La on Ru's site in a stack of amorphous HfO2 between Ru(0001) electrodes, 1.0 Å from the outermost electrode layer at interface 1, site with 1 Hf + 9 Ru nearest neighbours, areal density 10.5×10¹³ cm⁻² by DFT-r2SCAN (remark: one site in one model; the defect moves or rebonds away from this site; not checked against measurements) => formation energy at the electrode's Fermi level (against double hcp La and hcp Ru) -0.10 eV
N vacancy in a TiN(001)/amorphous Ta₂O₅/TiN(001) stack with 5.2 more O per nm², at interface 1 in the electrode's terminating plane, bound to 5 Ti, defect density 8.6×10¹³ per cm² by DFT-HSE06 (remark: one site in one model; not checked against measurements) => formation energy at the electrode's Fermi level (against N2 molecules) 2.18 eV
interstitial H in a stack of amorphous SiO₂ between Ru(0001) electrodes with 1.1 more O per nm², depth in electrode 3.2 Å (from interface 2), sheet density 10.5×10¹³ cm⁻² by DFT-HSE06 (remark: one site in one model; run without spin; not checked against measurements) => formation energy at the electrode's Fermi level (against H2 molecules) 0.23 eV
one Al atom replacing N in the TiN(111)/o-Hf₀.₅Zr₀.₅O₂/TiN(111) structure with 5.6 added O per nm², at interface 1 in the electrode's terminating plane, bound to 6 Ti, defect density 6.3×10¹³ per cm² by LAK (remark: one site in one model; the defect moves or rebonds away from this site; not checked against measurements) => formation energy at the electrode's Fermi level (against fcc Al and N2 molecules) 7.50 eV
Al substituting for Hf in a TiN(001)/monoclinic HfO₂(010)/TiN(001) stack, in the m-HfO₂ dielectric, 3.3 Å from the terminating plane of the electrode at interface 1, first shell of 7 O, density per area 9.4×10¹³ cm⁻² by LAK (remark: one site in one model; not checked against measurements) => formation energy at the electrode's Fermi level (against fcc Al and hcp Hf) 1.12 eV
oxygen interstitial in a TiN(001)/amorphous ZrO₂/TiN(001) sandwich with 5.2 additional oxygen atoms per nm², d = 1.9 Å from the electrode's outermost plane, interface 1, 8.6×10¹³ cm^-2 by DFT-PBEsol (remark: one site in one model; not checked against measurements) => formation energy at the electrode's Fermi level (against O2 molecules) -1.02 eV
O vacancy in a stack of amorphous HfO2 and amorphous SiO2 between TiN(001) electrodes with 1.7 more O per nm², 2.1 Å off the electrode's outermost plane at interface 1 (with a-HfO₂), site: 2 Hf + 1 Ti, 8.6×10¹³ per cm² by DFT-HSE06 (remark: one site in one model; the defect moves or rebonds away from this site; not checked against measurements) => formation energy at the electrode's Fermi level (against O2 molecules) 5.81 eV, scavenging energy to move this site's O into the electrode (negative if favourable) (between the electrode's inner atoms) 7.44 eV, scavenging energy to move this site's O into the electrode (negative if favourable) (in a vacancy of N that the electrode already has) 1.83 eV, energy to move this site's O to the nearer interface (negative if favourable) 1.30 eV
N_O point defect in a-Al₂O₃ sandwiched by Mo(110) contacts, interface 1, a-Al₂O₃ side, 9.0 Å from the electrode's surface plane, site bonded to 3 Al, 8.9×10¹³ /cm² by DFT-HSE06 (remark: one site in one model; the defect moves or rebonds away from this site; includes a wider rearrangement of the stack; not checked against measurements) => formation energy at the electrode's Fermi level (against N2 molecules and O2 molecules) 3.63 eV